## Ga4MnNi3Y2 (space group P-4m2, tetragonal), neutral Vac_Ni (5-fold site), periodic cell with 30 atoms
DFT-r2SCAN results
average nearest-neighbor outward relaxation at the defect site: -0.046 Å
maximum change in position of a host atom: 0.159 Å

## ordered Mg0.5Zn1.5SiO4 (space group C2, monoclinic), neutral Vac_Si, periodic cell with 28 atoms
DFT-r2SCAN results
average nearest-neighbor outward relaxation at the defect site: 0.224 Å
maximum change in position of a host atom: 0.495 Å

## Hf2Zr2C3O (space group R-3m), neutral Hf vacancy, 32-atom cell
DFT-r2SCAN results
average nearest-neighbor outward relaxation at the defect site: 0.098 Å
maximum change in position of a host atom: 0.111 Å

## ordered Sc0.6In0.2Ga0.2N (space group R3m, rhombohedral), neutral Vac_N (site 4 of 5), periodic cell with 40 atoms
DFT-r2SCAN results
average nearest-neighbor outward relaxation at the defect site: 0.062 Å
maximum change in position of a host atom: 0.065 Å

## Al2As3B (space group I-4m2, tetragonal), neutral As_B, periodic cell with 30 atoms
DFT-r2SCAN results
average nearest-neighbor outward relaxation at the defect site: 0.429 Å
maximum change in position of a host atom: 0.437 Å

## S2Sc4Zn (space group Cmcm, orthorhombic), neutral Vac_Sc (next to 2 S and 2 Zn), periodic cell with 28 atoms
DFT-r2SCAN results
average nearest-neighbor outward relaxation at the defect site: -0.172 Å
maximum change in position of a host atom: 0.318 Å

## Be2Te3Zn (space group Cc, monoclinic), neutral Vac_Be (site 2 of 2), periodic cell with 36 atoms
DFT-r2SCAN results
average nearest-neighbor outward relaxation at the defect site: -0.001 Å
maximum change in position of a host atom: 0.059 Å

## Si3Ge2Sn (space group Pmm2), neutral Si vacancy (site 3 of 6), 24-atom cell
DFT-r2SCAN results
average nearest-neighbor outward relaxation at the defect site: -0.129 Å
maximum change in position of a host atom: 0.947 Å

## Al4Ca2PdZn3 (space group P-4m2, tetragonal), neutral Vac_Ca, periodic cell with 30 atoms
DFT-r2SCAN results
average nearest-neighbor outward relaxation at the defect site: -0.009 Å
maximum change in position of a host atom: 0.121 Å

## V6MoAl (space group Pm-3), neutral Mo-on-V antisite, 32-atom cell
DFT-r2SCAN results
average nearest-neighbor outward relaxation at the defect site: 0.015 Å
maximum change in position of a host atom: 0.034 Å

## CuGe4La2Mn3 (space group P-4m2, tetragonal), neutral La_Mn (site 1 of 3), periodic cell with 30 atoms
DFT-r2SCAN results
average nearest-neighbor outward relaxation at the defect site: 0.259 Å
maximum change in position of a host atom: 0.264 Å

## Ba2PbB6O12 (space group R-3), neutral B vacancy, 42-atom cell
DFT-HSE06 results
average nearest-neighbor outward relaxation at the defect site: 0.387 Å
maximum change in position of a host atom: 0.800 Å

## At4Hf (space group P-1, triclinic), neutral Vac_At (2-fold site), periodic cell with 30 atoms
r²SCAN+D3(BJ) results
average nearest-neighbor outward relaxation at the defect site: 0.384 Å
maximum change in position of a host atom: 0.553 Å

## Nb3Ti4 (space group P21/m, monoclinic), neutral Ti_Nb (site 2 of 3), periodic cell with 28 atoms
DFT-r2SCAN results
average nearest-neighbor outward relaxation at the defect site: -0.012 Å
maximum change in position of a host atom: 0.301 Å

## calcium digermanide (space group P-3m1, trigonal), neutral Vac_Ca (8-fold site), periodic cell with 36 atoms
DFT-r2SCAN results
average nearest-neighbor outward relaxation at the defect site: -0.022 Å
maximum change in position of a host atom: 0.096 Å

## AsNaS2 (space group Cc, monoclinic), neutral Vac_Na, periodic cell with 32 atoms
DFT-r2SCAN results
average nearest-neighbor outward relaxation at the defect site: 0.007 Å
maximum change in position of a host atom: 0.085 Å

## Pd2S4U (space group C2/c, monoclinic), neutral Vac_Pd, periodic cell with 28 atoms
DFT-PBEsol results
average nearest-neighbor outward relaxation at the defect site: -0.042 Å
maximum change in position of a host atom: 0.246 Å

## CrGa3 (space group P42/mnm, tetragonal), neutral Vac_Ga (2-fold site), periodic cell with 32 atoms
DFT-r2SCAN results
remark: doubtful
average nearest-neighbor outward relaxation at the defect site: 0.021 Å
maximum change in position of a host atom: 0.116 Å

## potassium tetrafluoropalladate(II) (space group P4/mmm, tetragonal), neutral Vac_F, periodic cell with 28 atoms
DFT-r2SCAN results
average nearest-neighbor outward relaxation at the defect site: -0.096 Å
maximum change in position of a host atom: 0.146 Å

## BiNiY (space group I-4m2, tetragonal), neutral Vac_Y, +2% biaxial strain in the (001) plane, 24-atom supercell
DFT-PBEsol results
average nearest-neighbor outward relaxation at the defect site: 0.019 Å
maximum change in position of a host atom: 0.111 Å

## BrMo3S3 (space group R-3, rhombohedral), neutral Br_Mo, periodic cell with 28 atoms
DFT-r2SCAN results
average nearest-neighbor outward relaxation at the defect site: 0.216 Å
maximum change in position of a host atom: 0.786 Å

## C3Ge7Si4 (space group R3m, rhombohedral), neutral Vac_Si (site 2 of 4), periodic cell with 42 atoms
DFT-r2SCAN results
average nearest-neighbor outward relaxation at the defect site: -0.428 Å
maximum change in position of a host atom: 0.448 Å

## MgPd3O6 (space group Cmmm), neutral O vacancy (3-fold site), 40-atom cell
DFT-r2SCAN results
average nearest-neighbor outward relaxation at the defect site: -0.142 Å
maximum change in position of a host atom: 0.241 Å

## C2Hf4N3Zr (space group I4mm, tetragonal), neutral C_N (site 3 of 3), periodic cell with 50 atoms
DFT-r2SCAN results
average nearest-neighbor outward relaxation at the defect site: -0.022 Å
maximum change in position of a host atom: 0.031 Å